monoclinic (P21/c) HfO2 with Ca on 3.12% of the cation sites and compensating vacancies on 1.56% of the O sites, clamped to the polar phase's (001) plane at +2% biaxial strain, in its own lowest orientation, one quasi-random Hf31CaO63 cell by r²SCAN+rVV10 -> mean net Bader charge of Ca 1.57 e, mean net Bader charge of Hf 2.72 e, mean net Bader charge of O -1.36 e
t-phase ZrO2 (P42/nmc) with 3.12% Ca (cation-site basis) and 1.56% compensating O vacancies (O-site basis), εxx = εyy = -2% referred to the polar phase's (111) plane, this phase's own lowest-energy orientation, one SQS realization, Zr31CaO63 by r²SCAN+rVV10 -> mean net Bader charge of Ca 1.58 e, mean net Bader charge of Zr 2.69 e, mean net Bader charge of O -1.35 e
antipolar orthorhombic (Pbca) Hf0.5Zr0.5O2 with Ca on 3.12% of the cation sites and compensating vacancies on 1.56% of the O sites, clamped to the polar phase's (111) plane at +3% biaxial strain, in its own lowest orientation, one quasi-random Zr16Hf15CaO63 cell by r²SCAN+rVV10 -> mean net Bader charge of Ca 1.60 e, mean net Bader charge of Hf 2.73 e, mean net Bader charge of Zr 2.69 e, mean net Bader charge of O -1.36 e
calcium-doped HfO2 in the polar Pca2_1 phase, Ca on 6.25% of cation sites with compensating V_O on 3.12% of O sites, (001) film, equibiaxial strain 0%, one SQS realization, cell contents Hf30Ca2O62 by r²SCAN+rVV10 -> mean net Bader charge of Ca 1.58 e, mean net Bader charge of Hf 2.72 e, mean net Bader charge of O -1.37 e